Simulation summary

transition-state theory on optB88-vdW//r2SCAN+rVV10 run on clean Ru(0001) surface, reaction C4H7O2* + H2O → nPrCOOH + OH* at a full inhibitor layer of butanoic acid (bound by nPrCOOH → C4H7O2* + ½ H2; 6.3 per nm²), surface cell area 1.57 nm², p = 10 Pa (remark: r2SCAN+rVV10 missed its lab check on layers' densities and losses) finished: Arrhenius desorption energy E_des of the gaseous product, T = 250 °C = 1.15 eV, lg(k_des/s⁻¹) for gaseous product desorption, T = 250 °C = 9.1
transition-state theory on rev-vdW-DF2//r2SCAN+rVV10 run on hydrogen-passivated Si₀.₅Ge₀.₅(100)-(2×1) surface with a single H on every dimer atom, MoCl5 adsorbed, surface cell area 1.22 nm², p = 10 Pa (remark: not checked against measurements; one random arrangement of the alloy) finished: log10 θ_mol,eq (fractional, non-reactive) at 250 °C = -5.8
transition-state theory on HSE06-D3(BJ)//r2SCAN+rVV10 run on amorphous HfO₂ with 6.7 OH/nm², HfCl4 adsorbed on a full inhibitor layer of dichlorodimethylsilane (bound by SiMe2Cl2 + H* → SiC2H6Cl* + HCl; 3.3 per nm²), cell footprint 1.19 nm² (remark: not checked against measurements; one patch of a glass that a learned potential made; with estimated vibrations) finished: Arrhenius E_des for intact molecular desorption at 250 °C = 0.86 eV, base-10 logarithm of the rate constant for desorption of the intact molecule in s⁻¹ at 150 °C = 8.0, base-10 logarithm of the rate constant for desorption of the intact molecule in s⁻¹ at 250 °C = 9.9, base-10 logarithm of the rate constant for desorption of the intact molecule in s⁻¹ at 350 °C = 11.2
HSE06-D3(BJ)//r2SCAN+rVV10 run on native oxide of molybdenum, modeled as amorphous MoO₃ with 4.1 OH per nm², reaction Mo(PhEt)2 → Mo(PhEt)* + PhEt (Mo(PhEt)2 = bis(ethylbenzene)molybdenum), cell footprint 1.46 nm² (remark: r2SCAN+rVV10 missed its lab check on barriers; a lower path may exist; from a constrained structure, not a true saddle; one patch of a glass that a learned potential made) finished: activation barrier relative to the adsorbed state = 0.91 eV, TS energy relative to separated reactants = -1.62 eV
optB88-vdW//r2SCAN+rVV10 run on clean (100)-oriented TiN surface, reaction Ru(tmm)(CO)3 → Ru(tmm)(CO)2* + CO* (Ru(tmm)(CO)3 = tricarbonyl(trimethylenemethane)ruthenium) at a full inhibitor layer of CF3C2H4SH (bound by CF3C2H4SH → C3H4SF3* + ½ H2; 5.6 per nm²), less one molecule per cell,, cell footprint 1.78 nm² (remark: not checked against measurements; a structure isn't fully relaxed; from a constrained structure, not a true saddle; its electronic state is in doubt) finished: activation barrier relative to the adsorbed state = 3.27 eV
rev-vdW-DF2//r2SCAN+rVV10 run on amorphous SiO₂ with 4.1 OH/nm², reaction [C8H17O3P]H* + Hf(NMe2)4 → [C8H17O3P]Hf(NMe2)3* + HNMe2 (Hf(NMe2)4 = tetrakis(dimethylamido)hafnium) at a full inhibitor layer of octylphosphonic acid (bound by OctPO3H2 + OH* → PC8H18O3* + H2O; 4.1 per nm²), cell footprint 1.45 nm² (remark: not checked against measurements; a product has no bond to the surface, and might desorb; one patch of a glass that a learned potential made; other bonds change too; the slab has a lower form) finished: reaction energy from the separated reactants to the separated products = -0.55 eV
r2SCAN+rVV10 run on bare Cu(111), reaction Ru(tmm)(CO)3 → Ru(CO)3* + tmm* (Ru(tmm)(CO)3 = tricarbonyl(trimethylenemethane)ruthenium) at a full inhibitor layer of isopropanol (bound by iPrOH → C3H7O* + ½ H2; 3.4 per nm²), less one molecule per cell,, 1.48 nm² cell (remark: not checked against measurements; from a constrained structure, not a true saddle; the inhibitors move aside, over an unknown barrier; the top may be a constrained point on the way into the layer) finished: TS energy relative to separated reactants = -0.21 eV, TS energy on the inhibited surface relative to that on the uninhibited surface, each at its best site = 0.33 eV
transition-state theory on r2SCAN+rVV10 run on amorphous Al₂O₃ with 7.2 OH/nm², reaction [C7H5O2]* + MoCl5 → Cl* + [C7H5O2]MoCl4* at a full inhibitor layer of benzoic acid (bound by PhCOOH + OH* → C7H5O2* + H2O; 4.5 per nm²), less one molecule per cell,, surface cell area 1.11 nm², p = 10 Pa (remark: not checked against measurements; a chelated product may be lower; a product has no bond to the surface, and might desorb; from a constrained structure, not a true saddle; one patch of a glass that a learned potential made; other bonds change too; the product can fall back, so it assumes a further step that takes 1 s; the slab has a lower form; with estimated vibrations) finished: log10 of the net rate per site in s⁻¹ at 250 °C, ignoring competing reactions = -17.1, log10 of the net rate per site in s⁻¹ at 400 °C, ignoring competing reactions = -16.4, log10 of the net rate per site in s⁻¹ at 550 °C, ignoring competing reactions = -15.9
transition-state theory on rev-vdW-DF2//r2SCAN+rVV10 run on 4H-SiC(0001), with one H on each top Si atom, reaction Si-H* + MoCl5 → Si-Cl* + MoHCl4, 0.98 nm² cell, gas at 10 Pa (remark: this method missed its lab check on sticking probabilities; on the hexagonally stacked one of this polytype's two terraces) finished: Arrhenius activation energy of the surface reaction starting from the adsorbed state at 250 °C = 1.35 eV, decadic logarithm of the rate coefficient in s⁻¹ for reaction out of the adsorbed state at 250 °C = -1.1, log kb (base 10, backward reaction, s⁻¹) at 250 °C = -3.6, log10 of the reaction probability per surface collision at 250 °C = -15.4
transition-state theory on r2SCAN+rVV10 run on clean Mo(110) surface, reaction MoO2Cl2 → MoOCl2* + O* at a full inhibitor layer of 1-octanethiol (bound by OctSH → C8H17S* + ½ H2; 5.9 per nm²), less one molecule per cell,, surface cell area 1.54 nm², p = 10 Pa (remark: not checked against measurements; from a constrained structure, not a true saddle; the inhibitors move aside, over an unknown barrier; the reference layer relaxed to a lower form; the top may be a constrained point on the way into the layer; with estimated vibrations) finished: log10 of the net rate per site in s⁻¹ at 250 °C, ignoring competing reactions = -0.8, log10 of the net rate per site in s⁻¹ at 400 °C, ignoring competing reactions = -0.7, log10 of the net rate per site in s⁻¹ at 550 °C, ignoring competing reactions = -0.6
rev-vdW-DF2//r2SCAN+rVV10 run on amorphous Si₃N₄ with F and NH surface densities of 4.3 and 4.3 nm⁻², respectively, reaction Ru(EtCp)2 → Ru(EtCp)* + EtCp* (opening one of the surface's Si-N bonds; Ru(EtCp)2 = bis(ethylcyclopentadienyl)ruthenium), cell footprint 1.16 nm² (remark: r2SCAN+rVV10 missed its lab check on barriers; its edge-sharing tetrahedra may be unusually reactive; one patch of a glass that a learned potential made; the slab has a lower form) finished: TS energy relative to separated reactants = 2.12 eV
optB88-vdW//r2SCAN+rVV10 run on bare c-TaN(100) (distorted), reaction Ru(EtCp)2 → Ru(EtCp)* + EtCp* (Ru(EtCp)2 = bis(ethylcyclopentadienyl)ruthenium), cell footprint 1.54 nm² (remark: r2SCAN+rVV10 missed its lab check on barriers; a higher saddle may lie on the way; a structure isn't fully relaxed; its electronic state is in doubt; the ideal slab's distortion is peculiar to this cell; the saddle may be that of another motion) finished: activation barrier relative to the adsorbed state = 0.84 eV, TS energy relative to separated reactants = -0.25 eV
transition-state theory on optB88-vdW//r2SCAN+rVV10 run on Si(100)-(2×1) surface with one OH and one H per dimer and all OH groups aligned on one side of the row, reaction O-H* + MoCl5 → O-MoCl4* + HCl, surface cell area 1.18 nm², p = 10 Pa (remark: not checked against measurements; a lower, reacted state exists; other bonds change too) finished: Arrhenius desorption energy E_des of the gaseous product, T = 250 °C = 0.26 eV, lg(k_des/s⁻¹) for gaseous product desorption, T = 250 °C = 12.1
transition-state theory on rev-vdW-DF2//r2SCAN+rVV10 (no better than guessing on published processes) run on bare cubic TaN(100), distorted versus amorphous SiO2 with 4.1 OH per nm², initial uptake of tetrakis(ethylmethylamido)hafnium with no inhibitor, at 10 Pa precursor (remark: this method missed its lab check on sticking probabilities; first steps on ideal surfaces, not a film's selectivity; one patch of a glass that a learned potential made; the slab has a lower form; this approach missed its lab check on selectivity; uptake on SiO2 may be too high; uptake on TaN(100) may be too high) finished: log₁₀ of the uptake-rate ratio of TaN(100) to SiO₂ at 150 °C = 0.0, log₁₀ of the uptake-rate ratio of TaN(100) to SiO₂ at 250 °C = 0.0, log₁₀ of the uptake-rate ratio of TaN(100) to SiO₂ at 350 °C = 0.0
transition-state theory on rev-vdW-DF2//r2SCAN+rVV10 run on wurtzite ZnO(0001) surface hydroxylated with 5.6 OH/nm² at bridging sites, reaction [C6H6N]* + Ru(EtCp)2 → EtCp* + [C6H6N]Ru(EtCp) (Ru(EtCp)2 = bis(ethylcyclopentadienyl)ruthenium) at a full inhibitor layer of aniline (bound by aniline + OH* → C6H6N* + H2O; 4.9 per nm²), surface cell area 1.44 nm², p = 10 Pa (remark: not checked against measurements; a surface atom is drawn up, over an unknown barrier; from a constrained structure, not a true saddle; the polar slab has an unscreened field; with estimated vibrations) finished: Arrhenius activation energy of the surface reaction starting from the adsorbed state at 250 °C = 5.53 eV, decadic logarithm of the rate coefficient in s⁻¹ for reaction out of the adsorbed state at 250 °C = -39.7, log10 of the reaction probability per surface collision at 250 °C = -52.4
transition-state theory on r2SCAN+rVV10 run on clean Rh(111) surface, reaction Ru(EtCp)2 → Ru(EtCp)* + EtCp* (Ru(EtCp)2 = bis(ethylcyclopentadienyl)ruthenium) at a full inhibitor layer of (dimethylamino)trimethylsilane (bound by SiMe3(NMe2) → SiC5H14N* + ½ H2; 2.0 per nm²), less one molecule per cell,, surface cell area 0.99 nm², p = 10 Pa (remark: not checked against measurements; crowded by its periodic images; from a constrained structure, not a true saddle; r2SCAN+rVV10's magnetism here may be an artefact; with estimated vibrations) finished: log10 of the net rate per site in s⁻¹ at 150 °C, ignoring competing reactions = -2.2, log10 of the net rate per site in s⁻¹ at 250 °C, ignoring competing reactions = -2.0, log10 of the net rate per site in s⁻¹ at 350 °C, ignoring competing reactions = -1.9